First-principles data

## a free-standing (100) film of 6 cation layers cut from rutile (P42/mnm) TiO2, 2×2 cell, with 3 HF taken up on each face per 54 Å² cell
r2SCAN on r2SCAN+rVV10 geometries results
remark: not checked against measurements; these methods wrongly put other TiO2 phases below rutile
energy relative to the bulk rutile (P42/mnm) phase and free HF at 0 K: -90.9 meV per cation